Au7CuIn2Sb2 (Fmmm), Ag substituting for Au (6-fold site), 1 in 14 | r²SCAN | DOS within ~0.4 eV of EF 0.380 states/eV per atom
Cr2Ti3NbN6 (P3m1), neutral Ti vacancy (site 3 of 3), 48-atom cell | r²SCAN | DOS within ~0.4 eV of EF 0.297 states/eV per atom | near-EF spin polarization -12.02 % | net magnetic moment of the simulation cell (spin only) 20.69 Bohr magnetons | largest local magnetic moment (spin contribution) 2.498 Bohr magnetons
1T-tantalum disulphide, oxygen on the sulfur site (OS), with 5.56% oxygen | rVV10 (remark: doubtful: the cells may differ in a second way, such as a distortion that only some of them made, so their differences needn't come from the stated change) | DOS within ~0.4 eV of EF 0.419 states/eV per atom
Ti2Hf3Sc3N8 (R-3m, no. 166) | r²SCAN | DOS within ~0.4 eV of EF 0.317 states/eV per atom | mixing enthalpy with respect to R-3m Sc3Hf5N8 and R-3m Sc3Ti5N8 15.18 meV atom⁻¹
Ni3Pt4Fe (I4/mmm, no. 139), neutral platinum on the iron site (PtFe), 32-atom host supercell | WC | DOS within ~0.4 eV of EF 1.246 states/eV per atom | near-EF spin polarization -35.45 % | net magnetic moment of the simulation cell (spin only) 23.76 Bohr magnetons | largest local magnetic moment (spin contribution) 3.212 Bohr magnetons
MoVC (P3m1, no. 156), neutral vanadium monovacancy (v_V), 27-atom host supercell | rMS-RPBEl | DOS within ~0.4 eV of EF 0.557 states/eV per atom
CuPd2Pt6 (P-6m2, no. 187), gallium on the platinum site (GaPt) (next to 3 Cu and 9 Pt), with 4.17% gallium | MS-B86bl (remark: doubtful) | DOS within ~0.4 eV of EF 1.204 states/eV per atom
Ga8Cu4Y (C2/m, no. 12), gold on the copper site (AuCu), 1 of 8 replaced | HSE06 | DOS within ~0.4 eV of EF 0.243 states/eV per atom
NbRb2Cl6 (Fm-3m, no. 225), iodine on the chlorine site (ICl), 1 of 24 replaced | r2SCAN+D3(BJ)-ATM | DOS within ~0.4 eV of EF 0.790 states/eV per atom
WRuO5 (Amm2, no. 38), phosphorus on the oxygen site (PO) (next to 2 Ru and 1 W), 1 of 20 replaced | r²SCAN | DOS within ~0.4 eV of EF 0.229 states/eV per atom
Pt2V3Ti3 (R32, no. 155) | HSE03 | DOS within ~0.4 eV of EF 0.569 states/eV per atom | Hill-averaged shear modulus GH 109.1 GPa | aggregate Young's modulus Y (VRH) 278.7 GPa | maximum zone-centre vibrational frequency of the computational cell 356.4 1/cm | mixing enthalpy with respect to Pm-3n Ti3Pt and Pm-3n V3Pt -34.60 meV atom⁻¹ | Poisson's ratio from the Hill-averaged bulk and shear moduli 0.277
Ca2Ni3ZnSi4 (C222) | LDA | DOS within ~0.4 eV of EF 0.444 states/eV per atom
Ni2RhW (P4/mmm, no. 123) | r²SCAN | DOS within ~0.4 eV of EF 1.020 states/eV per atom
molybdenum monophosphide (MoP) (P3m1, no. 156) | optPBE-vdW | DOS within ~0.4 eV of EF 0.419 states/eV per atom
GaVMgO4 (Imma, no. 74) | PBEsol | DOS within ~0.4 eV of EF 0.367 states/eV per atom | near-EF spin polarization 90.88 % | largest local magnetic moment (spin contribution) 1.548 Bohr magnetons
Mo6Nb5Ta (C2/m, no. 12) | rev-vdW-DF2 | DOS within ~0.4 eV of EF 0.710 states/eV per atom
Au3Sr7 (P6_3mc, no. 186) | PBEsol | DOS within ~0.4 eV of EF 0.812 states/eV per atom
Sb5Se8 (F-43m, no. 216), tellurium on the selenium site (TeSe) (3-fold site), 1 of 32 replaced | PBEsol | DOS within ~0.4 eV of EF 0.257 states/eV per atom
CoIr2Mo (Cmcm, no. 63) | r2SCAN+rVV10 | DOS within ~0.4 eV of EF 0.805 states/eV per atom
Zr6RhSn (Pm-3) | LDA | DOS within ~0.4 eV of EF 1.155 states/eV per atom
La6PtSe5 (C2/m), neutral O interstitial, 36-atom cell | r²SCAN | DOS within ~0.4 eV of EF 0.570 states/eV per atom
ordered Hf0.5Zr0.5NbN2 (C2/m, no. 12) | TASK | DOS within ~0.4 eV of EF 0.236 states/eV per atom
Ba3Zn2Sn2 (C2/m), Cs substituting for Ba (8-fold site), 1 in 12 | HSEsol | DOS within ~0.4 eV of EF 0.428 states/eV per atom
2H-metallic silver | LDA | DOS within ~0.4 eV of EF 0.280 states/eV per atom